Compound; Theory; Remark; Result
ScIr₂ deposited on diamond(001); r2SCAN with HSE06 band edges; this method failed its lab check; "Ec − EF at the interface 3.97 eV; EF − Ev at the interface 1.33 eV"
amorphous La₀.₈Mg₀.₂O₁.₄ on a GaN substrate; r2SCAN with hybrid band edges; "a learned potential made the glass; this method failed a lab check: barrier for electrons"; conduction band discontinuity (barrier for electrons) 1.692 eV
Pt₅Ga₃ deposited on InAlAs₂(001); r2SCAN with HSE06 band edges; this method failed its lab check; "Ec − EF at the interface 0.42 eV; EF − Ev at the interface 0.94 eV"
WSi₂ deposited on Si(001), with N segregated at the interface; r2SCAN with HSE06 band edges; this method failed its lab check; "Ec − EF at the interface 0.67 eV; EF − Ev at the interface 0.45 eV"
cubic ZrMo₂(111) on top of rhombohedral ZrCl₂(0001); r2SCAN+rVV10 with HSE06 band edges; this method failed a lab check: a barrier's change between two metals on one substrate; "Ec − EF at the interface 0.54 eV; EF − Ev at the interface 0.83 eV"
Fm-3m HfN(100) on F-43m BeS(100); r2SCAN+rVV10 with HSE06 band edges; this method failed a lab check: a barrier's change between two metals on one substrate; "Ec − EF at the interface 1.07 eV; EF − Ev at the interface 3.01 eV"
cubic MgAg(110) on top of hexagonal Na₃P(10-11); r2SCAN+rVV10 with HSE06 band edges; this method failed a lab check: a barrier's change between two metals on one substrate; "Ec − EF at the interface -0.06 eV; EF − Ev at the interface 1.22 eV"
amorphous Sc₂Ti₂O₇ on a 4H-SiC substrate; r2SCAN with hybrid band edges; "a learned potential made the glass; this method failed a lab check: barrier for electrons"; conduction band discontinuity (barrier for electrons) -0.204 eV
TaB deposited on GaN(0001); r2SCAN with HSE06 band edges; this method failed its lab check; "Ec − EF at the interface 1.20 eV; EF − Ev at the interface 1.95 eV"
Co(0001) on SrHfO3(001) (orthorhombic perovskite structure); r2SCAN+rVV10 with HSE06 band edges; -; Ec − EF at the interface 2.12 eV
Hf₃Rh₅ deposited on CdS(10-10); r2SCAN with HSE06 band edges; this method failed its lab check; "Ec − EF at the interface 0.20 eV; EF − Ev at the interface 1.96 eV"
Ta(110) on LiTaO3(11−20) (lithium niobate structure); r2SCAN+rVV10 with HSE06 band edges; -; Ec − EF at the interface 1.18 eV